First-principles data

Within transition-state theory on r²SCAN+rVV10, the reaction O-Sn(NMe2)3* + H → O-Sn(NMe2)2* + HNMe2 (ligand's removal by a hydrogen atom; following O-H* + Sn(NMe2)4 → O-Sn(NMe2)3* + HNMe2; the grafted Sn is bonded to one O of the surface) on hydroxylated (101) surface of α-cristobalite SiO₂, 4.9 OH nm⁻², all single silanols (surface cell area 1.63 nm²) (remark: not checked against measurements; a barrierless path may exist; a lower path may exist; the surface has already gained unpaired spins) is found to have a log10[k(100 °C)/s⁻¹], starting from the adsorbed state of 1.5, a log10[k(200 °C)/s⁻¹], starting from the adsorbed state of 3.9, a log10[k(300 °C)/s⁻¹], starting from the adsorbed state of 5.6 and a log10[k(400 °C)/s⁻¹], starting from the adsorbed state of 6.7. An O atom (bonded to 1 In, 1 Ga and 1 Zn at 1.86 to 2.12 Å) in amorphous In-Ga-Zn oxide (In:Ga:Zn = 2:2:1) (defect-free, quenched sample 7) was studied in r²SCAN with semicore states (remark: such values missed their lab check; a learned potential made the glass), where its ¹⁷O quadrupole coupling constant (C_Q) equals 4.06 MHz.